DFT results

Q: What does transition-state theory on rev-vdW-DF2//r²SCAN+rVV10 give for the reaction HfCp(NMe2)3 → C11H22HfN3* + H* (by C-H scission; HfCp(NMe2)3 = (cyclopentadienyl)tris(dimethylamido)hafnium) at a full inhibitor layer of 3-hexyne (bound by hexyne → C6H9* + ½ H2; 3.2 per nm²), less one molecule per cell, on clean (0001) surface of ruthenium (lateral cell area 1.57 nm², under 10 Pa of gas) (remark: not checked against measurements; with estimated vibrations)?
A: The Arrhenius activation energy referenced to the adsorbed state at 250 °C is 0.93 eV, the log10 of the surface reaction rate constant relative to the adsorbed state, k in s⁻¹, T = 250 °C is -0.6, the log k$_b$ (base 10, backward reaction, s⁻¹) at 250 °C is 9.0 and the log10 of the fraction of impinging molecules that react at 250 °C is -14.5.

Q: What does transition-state theory on rev-vdW-DF2//r²SCAN+rVV10 give for the reaction Mo(NMe2)4 → C8H23MoN4* + H* (by C-H scission, on the surface's metal atoms; Mo(NMe2)4 = tetrakis(dimethylamido)molybdenum) at a full inhibitor layer of bis(dimethylamino)dimethylsilane (bound by SiMe2(NMe2)2 → SiC4H12N* + C2H6N*; 1.1 per nm²) on bare (100) face of TiN (lateral cell area 1.78 nm², under 10 Pa of gas) (remark: not checked against measurements; its electronic state is in doubt; with estimated vibrations)?
A: The Arrhenius activation energy referenced to the adsorbed state at 250 °C is 1.69 eV, the log10 of the surface reaction rate constant relative to the adsorbed state, k in s⁻¹, T = 250 °C is -8.2 and the log10 of the fraction of impinging molecules that react at 250 °C is -22.1.

Q: What does transition-state theory on r²SCAN+rVV10 give for the reaction O-H* + MoO2Br2 → O-MoO2Br* + HBr at a full inhibitor layer of acetic acid (bound by AcOH + OH* → C2H3O2* + H2O; 3.4 per nm²), less one molecule per cell, on amorphous SiO2 with 4.1 OH per nm² (1.45 nm² cell, gas at 10 Pa) (remark: not checked against measurements; one patch of a glass that a learned potential made; the slab has a lower form; with estimated vibrations)?
A: The Arrhenius activation energy referenced to the adsorbed state at 400 °C is 0.90 eV, the log10 of the first-order pre-exponential factor for reaction of the adsorbed species in s⁻¹ at 400 °C is 13.2, the log10 of the surface reaction rate constant relative to the adsorbed state, k in s⁻¹, T = 400 °C is 6.4, the log k$_b$ (base 10, backward reaction, s⁻¹) at 400 °C is 9.8, the Arrhenius activation energy for desorption of the gaseous product at 400 °C is 0.30 eV and the log10 of the pre-exponential factor for product desorption in s⁻¹ at 400 °C is 14.7.

Q: What does transition-state theory on rev-vdW-DF2//r²SCAN+rVV10 give for the reaction N-H* + Hf(OiPr)4 → N-Hf(OiPr)3* + iPrOH (Hf(OiPr)4 = tetraisopropoxohafnium) on amorphous Si$_3$N$_4$ with surface densities of 4.3 NH$_2$ and 4.3 NH per nm² (lateral cell area 2.33 nm², under 10 Pa of gas) (remark: this method missed its lab check on sticking probabilities; its edge-sharing tetrahedra may be unusually reactive; one patch of a glass that a learned potential made; the slab has a lower form)?
A: The Arrhenius activation energy referenced to the adsorbed state at 250 °C is 0.73 eV, the log10 of the surface reaction rate constant relative to the adsorbed state, k in s⁻¹, T = 250 °C is 6.3, the log k$_b$ (base 10, backward reaction, s⁻¹) at 250 °C is 12.7 and the log10 of the fraction of impinging molecules that react at 250 °C is -1.6.

Q: What does transition-state theory on rev-vdW-DF2//r²SCAN+rVV10 give for the reaction [C2H5O]* + Hf(NMe2)4 → NMe2* + [C2H5O]Hf(NMe2)3 (Hf(NMe2)4 = tetrakis(dimethylamido)hafnium) at a full inhibitor layer of ethanol (bound by EtOH → C2H5O* + ½ H2; 4.7 per nm²) on clean (111) surface of copper (lateral cell area 1.48 nm², under 10 Pa of gas) (remark: not checked against measurements; from a constrained structure, not a true saddle; with estimated vibrations)?
A: The Arrhenius activation energy referenced to the adsorbed state at 250 °C is 0.69 eV, the log10 of the surface reaction rate constant relative to the adsorbed state, k in s⁻¹, T = 250 °C is 3.2 and the log10 of the fraction of impinging molecules that react at 250 °C is -11.8.

Q: What does transition-state theory on r²SCAN+rVV10 give for the reaction [C8H19O3P]* + Mo(CO)6 → [C8H19O3P]Mo(CO)5* + CO at a full inhibitor layer of octylphosphonic acid (bound by OctPO3H2 → PC8H18O3* + ½ H2; 5.4 per nm²) on clean (110) surface of tungsten (lateral cell area 1.48 nm², under 10 Pa of gas) (remark: not checked against measurements; from a constrained structure, not a true saddle; with estimated vibrations)?
A: The Arrhenius activation energy referenced to the adsorbed state at 250 °C is 6.95 eV, the log10 of the first-order pre-exponential factor for reaction of the adsorbed species in s⁻¹ at 250 °C is 10.0, the log10 of the surface reaction rate constant relative to the adsorbed state, k in s⁻¹, T = 250 °C is -56.9 and the log10 of the fraction of impinging molecules that react at 250 °C is -69.5.

Q: What does transition-state theory on r²SCAN+rVV10 give for the reaction [C6H5S]* + Mo(CO)6 → [C6H5S]Mo(CO)5* + CO at a full inhibitor layer of benzenethiol (bound by PhSH + OH* → C6H5S* + H2O; 2.7 per nm²), less one molecule per cell, on a-Al$_2$O$_3$ with an OH site density of 7.2 sites/nm² (lateral cell area 1.11 nm², under 10 Pa of gas) (remark: not checked against measurements; one patch of a glass that a learned potential made; the slab has a lower form; with estimated vibrations)?
A: The Arrhenius activation energy referenced to the adsorbed state at 250 °C is 1.06 eV, the log10 of the first-order pre-exponential factor for reaction of the adsorbed species in s⁻¹ at 250 °C is 13.1, the log10 of the surface reaction rate constant relative to the adsorbed state, k in s⁻¹, T = 250 °C is 2.9, the log k$_b$ (base 10, backward reaction, s⁻¹) at 250 °C is 6.8 and the log10 of the fraction of impinging molecules that react at 250 °C is -8.3.

Task: estimate the transition-state theory on rev-vdW-DF2//r²SCAN+rVV10 result for the reaction OH* + EtSH → SEt* + H2O (EtSH = ethanethiol) on a-HfO$_2$ with an OH site density of 6.7 sites/nm² (lateral cell area 1.19 nm², under 10 Pa of gas) (remark: this method missed its lab check on sticking probabilities; an approximate top, which may be no true saddle; one patch of a glass that a learned potential made).
Answer: Arrhenius activation energy referenced to the adsorbed state at 250 °C 0.32 eV, log10 of the surface reaction rate constant relative to the adsorbed state, k in s⁻¹, T = 250 °C 9.2, log k$_b$ (base 10, backward reaction, s⁻¹) at 250 °C 11.3 and log10 of the fraction of impinging molecules that react at 250 °C -2.8